First-principles data

We ran r²SCAN on La2MgCo2 (space group Cmmm, no. 65) and found that its E_f is 0.0 eV/atom.

We ran HSE on AgCuInGaTe4 (space group I-4, no. 82) and found that its E_f is -0.4 eV/atom.

We ran r²SCAN on ordered AgIn0.5Al0.5Se2 (space group I-4, no. 82) and found that its E_f is -0.6 eV/atom.

We ran r2SCAN+rVV10 on NiIrCl6 (space group C2, no. 5) and found that its E_f is -0.9 eV/atom.

When Hf3AuN (space group Cmcm) is calculated with r²SCAN, the E_f is -1.1 eV/atom.

We ran r²SCAN on Ba4Nb2WO12 (space group R-3m, no. 166) and found that its E_f is -3.1 eV/atom.

We ran r2SCAN+rVV10 on Tb2In3Pb3 (space group Pmmm, no. 47) and found that its E_f is -0.5 eV/atom.

When ZrNi2Ge3 (space group I4/mmm, no. 139) is calculated with r²SCAN, the E_f is -0.5 eV/atom.

We ran r²SCAN on AlB2-type CaSi2 (space group P6/mmm, no. 191) and found that its E_f is -0.3 eV/atom. Experimentally, CaSi2 (R-3m) has a formation enthalpy of -151.04 kJ/mol.

When KLi2SbS4 (space group I-42m, no. 121) is calculated with r2SCAN+rVV10, the E_f is -1.0 eV/atom.

When ZnSnSbP (space group Cc) is calculated with r2SCAN+rVV10, the E_f is -0.1 eV/atom.

We ran r²SCAN on Nb3PN (space group Cmcm) and found that its E_f is -1.0 eV/atom.

When Na2ZnSe2 (space group Ibam, no. 72) is calculated with r2SCAN+rVV10, the E_f is -1.1 eV/atom.

We ran r²SCAN on stibiocolumbite (NbSbO4) and found that its E_f is -2.3 eV/atom.

When ordered Ba0.5Ca0.5Sb2 (space group Pm, no. 6) is calculated with r2SCAN+rVV10, the E_f is -0.8 eV/atom.

We ran HSE on Sr7Ag8Be(AsO4)8 (space group P1, no. 1) and found that its E_f is -1.7 eV/atom.

When fcc Ti is calculated with r²SCAN, the E_f is 0.1 eV/atom.

When Mg2HgTe3 (space group Cc, no. 9) is calculated with HSE06+D3, the E_f is -0.7 eV/atom.

When Ba2Au3Pb5 (space group Ibam, no. 72) is calculated with r²SCAN, the E_f is -0.5 eV/atom.

We ran r²SCAN on Pb5Sb3O12F (space group P63/m) and found that its E_f is -1.4 eV/atom.

We ran r2SCAN+rVV10 on Li(NH3)I (space group Cmc21) and found that its E_f is -0.8 eV/atom.

When VFeAs2 (space group Pbcn, no. 60) is calculated with r²SCAN, the E_f is -0.4 eV/atom.

When CaCd2O3 (space group P-3m1, no. 164) is calculated with r²SCAN, the E_f is -1.9 eV/atom.

When HfZrSb (space group Cmce) (no spin) is calculated with r²SCAN, the E_f is -0.7 eV/atom.